HSE gives a Si self-interstitial in low quartz (silicon(IV) oxide) (net spin moment: 0 μB for charge +2, 1 μB for charge +1, metastable defect configuration for charge +1) (remark: one vibration describes it poorly; such values missed their lab check) a Huang Rhys factor (charge +2, from the geometry of charge +1) of 53, an effective phonon energy (charge +2, along the +2/+1 configuration coordinate) of 20 meV, a Huang Rhys factor (charge +1, from the geometry of charge +2) of 95, an effective phonon energy (charge +1, along the +2/+1 configuration coordinate) of 17 meV, an emission width at 0 K (electron capture at charge +2) of 0.54 eV and an emission width at 0 K (hole capture at charge +1) of 0.50 eV.